DFT results

1. InSe, ultrathin sheet, 2L, θ = 180°, Se atop In: PBE+D3(BJ) a-axis lattice constant 4.030 Å, average distance from each atom to its closest neighbor 2.662 Å, thickness between the outermost atoms 13.77 Å, distance between the centres of the two layers 8.387 Å
2. TaSSe, sheet, two layers, parallel, Se over S: DFT (LDA) density of states within about 0.2 eV of the Fermi energy 0.811 states/eV per atom